crystal	symmetry	system	theory	remark	result
Ti2Ru2C3N	Cmmm	on the lattice of Ti2Nb2C3N	HSE12s	-	density of states within about 0.2 eV of the Fermi level 0.515 states/eV per atom
In4NSb3	P3m1	-	r²SCAN	-	lowest optical phonon at the zone centre (negative if imaginary) 25.33 cm⁻¹
MgCa2Se3	P-3m1	-	PBE0-1/3	-	calculated smallest direct gap 4.885 eV
Sr3Lu4O9	R3	-	WC	-	calculated smallest direct gap 3.231 eV
Ti2ZrLuP2	I4mm	-1.5% biaxial strain in the (001) plane	GGA-PBEsol	-	volume 16.2 Å³ per atom
wurtzite MgSe	P63mc	+1.5% uniaxial strain along [11-20]	LDA	-	energy relative to the unstrained cell 0.727 meV/atom; uniaxial stress, positive in tension 0.613 GPa
ordered Ga0.75Al0.25P0.25As0.75	P3m1	-	r²SCANh	-	calculated smallest direct gap 1.787 eV
ordered Mg0.75Hg0.25Te	Pm	-	evGW0@r²SCAN	-	calculated band gap 2.23 eV
CuNb4	C2/m	-	HSE	without LO-TO splitting	highest zone-center phonon frequency 217 cm⁻¹
GaSbSe4	P-42c	-	r²SCAN+D3(BJ)	without LO-TO splitting	highest zone-center phonon frequency 291 cm⁻¹
Ir2FeMn	I-4m2	-	r²SCAN	-	density of states within about 0.2 eV of the Fermi level 0.821 states/eV per atom; mean Fermi velocity 3.023 10⁵ m/s; spin polarisation near the Fermi level 12.15 %; largest spin moment on one atom 3.454 μB
Rh4NbSc	F-43m	-	HSE	without LO-TO splitting	highest zone-center phonon frequency 327 cm⁻¹
Sr2SI2	R-3m	-	optB86b-vdW	-	calculated band gap 2.87 eV
Hf3ZrN2	Amm2	-	GGA-PBEsol	-	lowest optical phonon at the zone centre (negative if imaginary) 28.62 cm⁻¹
SrCaFe4Ge4	Cmmm	-	HSE	without LO-TO splitting	highest zone-center phonon frequency 267 cm⁻¹
Na2BrCl	P4/mmm	-	SOGGA	-	volume 23.8 Å³ per atom
Sc3N2	R-3m	-	HSE	without LO-TO splitting	highest zone-center phonon frequency 538 cm⁻¹
AlGa2P2Sb	Cm	on the lattice of Ga2AlP2As	r²SCAN	-	mean distance to the nearest neighbour 2.345 Å; mean distance from the Sb site to its 4 nearest neighbours 2.554 Å
TaRb2CsSe4	I-42m	-	GW (G0W0@PBEsol)	-	calculated smallest direct gap 3.704 eV
PtNiRh10	I4/mmm	-	r²SCAN	-	net magnetic moment 0.21 μB per atom
IrNaS2	R3m	-	PBEsol on HSE06 bands with spin–orbit coupling	-	electron mobility at 300 K (mean over directions) 135.6 cm²/(V s); electron mobility at 300 K (in the basal plane) 158.8 cm²/(V s); electron mobility at 300 K (along c) 89.24 cm²/(V s); hole mobility at 300 K (mean over directions) 18.21 cm²/(V s); hole mobility at 300 K (in the basal plane) 21.18 cm²/(V s); hole mobility at 300 K (along c) 12.27 cm²/(V s)
NiPtIrTi	Pmmm	-	r²SCAN+rVV10	-	formation energy -0.75 eV per atom
BaMg2P2O8	R-3	-	LDA	doubtful: it includes the strain energy of another functional's geometry	formation energy -3.11 eV per atom
GeC2N4	Pn-3m	-	PET-MAD-S 1.6+D3(BJ) (machine-learned potential)	-	formation energy 0.22 eV per atom
Sn2PtAuPd	P3m1	-	HSE	-	lowest optical phonon at the zone centre (negative if imaginary) 41.90 cm⁻¹
Cd4RbP2As	R-3m	-	GGA-PBEsol	-	bulk modulus 43 GPa
Ti2HfN2	Immm	at 5 GPa	GGA-PBEsol	-	calculated band gap 0.00 eV
Hf4FeNi	P4/mmm	-	r²SCAN	-	lowest optical phonon at the zone centre (negative if imaginary) 47.04 cm⁻¹
AuNb4SiC2	P-6m2	-	vdW-DF3-opt2	doubtful: it includes the strain energy of another functional's geometry	formation energy -0.54 eV per atom
SrCaNI	P-3m1	-	r²SCAN+SOC	-	mean electron effective mass 0.70 electron masses
Ag8Re	I4/mmm	-	AM05	-	density of states within about 0.2 eV of the Fermi level 0.624 states/eV per atom; spin polarisation near the Fermi level -20.82 %; largest spin moment on one atom 1.819 μB
PdNbTi2	Cmmm	-	LDA	-	density of states within about 0.4 eV of the Fermi level 1.013 states/eV per atom